First-principles data

α-cristobalite SiO2(101) surface with 4.9 single silanol groups per nm², band of the Si-O stretch of O bonded to Hf and Si (mixed with the Hf-O stretch of O bonded to Hf and Si; one mode per cell) at the reacting site before the step O-HfBr3* + H → O-HfBr2* + HBr (earlier: HfBr4 binds at O-H and loses Br as HBr), 1.6 nm² cell | DFT-PBEsol (remark: not checked against measurements; rough, from few k-points) | infrared intensity (per cell, summed over both in-plane directions) 280 km/mol
Mo(110) with 0.5 ML O in threefold hollows, (2×1), band of the scissor of NH2 bonded to two Mo (one mode per cell) at the reacting site after the step NH3 → NH2* + H* (NH3 dissociates at a bond to H), 1.1 nm² cell | r2SCAN+rVV10 (remark: not checked against measurements; the product may have lower forms) | infrared intensity (per cell, field normal to the surface) 33 km/mol
hydroxylated α-Al2O3(0001), with 15.3 bridging OH per nm², band of the C-C stretch of CH bonded to two C (mixed with the bend of CH bonded to two C; the 2nd highest in wavenumber of 3 such; one mode per cell) at the reacting site after the step O-H* + SiPh(OMe)3 → O-SiPh(OMe)2* + MeOH, 1.4 nm² cell | rev-vdW-DF2 (remark: not checked against measurements; the product may have lower forms) | infrared intensity (per cell, field normal to the surface) 0.0 km/mol
Al(111) with no preadsorbed species, band of the Al-F stretch of F bonded to two Al (one mode per cell) at the reacting site after the step MoF6 → MoF5* + F*, 1.1 nm² cell | r2SCAN+rVV10 (remark: not checked against measurements; the product may have lower forms) | infrared intensity (per cell, field normal to the surface) 1.1 km/mol
Ir(111) with no preadsorbed species, band of the antisymmetric C-H stretch of CH3 bonded to N (2 modes per cell) at the reacting site before the step SiMe3* → SiMe2* + Me* (earlier: SiMe3(NMe2) dissociates at its bond to NMe2), 1.0 nm² cell | rev-vdW-DF2 (remark: not checked against measurements) | infrared intensity (per cell, field normal to the surface) 1.4 km/mol
bare Cu(100), band of the Mo-Cl stretch of Cl bonded to Mo (one mode per cell) at the reacting site after the step MoO2Cl2 → MoO2Cl* + Cl*, 1.0 nm² cell | r2SCAN+rVV10 (remark: not checked against measurements; the product may have lower forms) | infrared intensity (per cell, field normal to the surface) 39 km/mol
hydroxylated (-111) surface of monoclinic HfO2 with 2.3 terminal OH/nm² and 2.3 bridging OH/nm², band of the bend of OH bonded to two Hf (the higher in wavenumber of 2 such; 2 modes per cell) at the reacting site before the step O-H* + Si(nPr)Cl3 → O-Si(nPr)Cl2* + HCl, 1.3 nm² cell | DFT-PBEsol (remark: not checked against measurements; rough, from few k-points) | infrared intensity (per cell, summed over both in-plane directions) 220 km/mol
a-InGaZnO4 terminated by OH at an areal density of 6.9 nm⁻², band of the bend of OH bonded to two Zn (the higher in wavenumber of 2 such; one mode per cell) at the reacting site after the step O-H* + O-WF5* → (O)2WF4* + HF (earlier: WF6 binds at O-H and loses F as HF), 1.2 nm² cell | DFT-PBEsol (remark: not checked against measurements; one small patch, and a learned potential made the glass; the product may have lower forms) | infrared intensity (per cell, field normal to the surface) 2.7 km/mol
Si(001)-(2×1) slab with the remaining surface sites passivated by hydrogen, band of the Si-B stretch of BH2 bonded to two Si (one mode per cell) at the reacting site after the step BH3(g) → BH2* + H* (at neighbouring atoms of two dimers in one row (bare Si and bare Si)), 2.4 nm² cell | rev-vdW-DF2 (remark: not checked against measurements; the product may have lower forms) | infrared intensity (per cell, field normal to the surface) 0.0 km/mol
Si0.5Ge0.5(100) decorated with OH on each dimer's Si atom and H on its Ge atom, zigzag along the row, band of the bend of OH bonded to Si (mixed with the Si-O stretch of OH bonded to Si; motion of the slab's own bonds; 2 modes per cell) at the reacting site after the step O-H* + SiMe3(NMe2) → O-SiMe3* + HNMe2, 1.2 nm² cell | r2SCAN+rVV10 (remark: not checked against measurements; one random arrangement of the alloy; the product may have lower forms) | infrared intensity (per cell, field normal to the surface) 8.6 km/mol
Rh(111) with no preadsorbed species, band of the rock of CH3 bonded to two Rh (2 modes per cell) at the reacting site after the step OMe* → O* + CH3* (earlier: OMe is adsorbed alone), 1.0 nm² cell | r2SCAN+rVV10 (remark: not checked against measurements; the product may have lower forms) | infrared intensity (per cell, field normal to the surface) 0.0 km/mol
dimerized Ge(100) slab (2×1 reconstruction, one terminal H per dimer atom), band of the umbrella of CH3 bonded to N (one mode per cell) at the reacting site after the step Ge-H* + Hf(NEtMe)4 → Ge-NEtMe* + HfH(NEtMe)3, 1.3 nm² cell | DFT-PBEsol (remark: not checked against measurements; the product may have lower forms; rough, from few k-points) | infrared intensity (per cell, summed over both in-plane directions) 11 km/mol
Ru(0001) with no preadsorbed species, band of the symmetric N-C stretch of CH3 bonded to N (one mode per cell) at the reacting site before the step SiMe3* → SiMe2* + Me* (earlier: SiMe3(NMe2) dissociates at its bond to NMe2), 1.0 nm² cell | rev-vdW-DF2 (remark: not checked against measurements) | infrared intensity (per cell, field normal to the surface) 3.9 km/mol
β-Si3N4(0001) with 6.0 NH2/nm² and 6.0 NH/nm², band of the Hf-N stretch of NH2 bonded to Hf (mixed with the rock of CH3 bonded to N; 2 modes per cell) at the reacting site before the step N-Hf(NH2)(NMe2)2* + NH3 → N-Hf(NH2)2(NMe2)* + HNMe2 (earlier: Hf(NMe2)4 binds at N-H and loses NMe2 as HNMe2, then NH3 replaces the grafted group's NMe2 with NH2, releasing HNMe2), 1.5 nm² cell | r2SCAN+rVV10 (remark: not checked against measurements; less sure, as it couples to atoms that were held) | infrared intensity (per cell, field normal to the surface) 22 km/mol
hydroxylated monoclinic ZrO2(001), with 7.5 bridging OH per nm², band of the bend of OH bonded to two Zr (the highest in wavenumber of 4 such; one mode per cell) at the reacting site after the step O-H* + HfCl4 → O-HfCl3* + HCl, 1.1 nm² cell | rev-vdW-DF2 (remark: not checked against measurements; the product may have lower forms) | infrared intensity (per cell, field normal to the surface) 0.3 km/mol
InP(110) (bare), band of the antisymmetric deformation of CH3 bonded to Si (mixed with the antisymmetric deformation of CH3 bonded to N; 7 modes per cell) at the reacting site after the step SiMe3(NMe2) → SiMe3* + NMe2*, 1.5 nm² cell | rev-vdW-DF2 (remark: not checked against measurements; the product may have lower forms) | infrared intensity (per cell, field normal to the surface) 4.7 km/mol